Simulation summary

Calculations on the band of the symmetric C-H stretch of CH3 bonded to C (one mode per cell) at the reacting site after the step Si-H* + Hf(NEtMe)4 → Si-NEtMe* + HfH(NEtMe)3 on Si(100)-(2×1), with one H on each dimer atom (1.2 nm² cell) with DFT-PBEsol (remark: not checked against measurements; the product may have lower forms) yield a per-cell infrared absorption intensity for light polarized normal to the surface of 5.7 km/mol.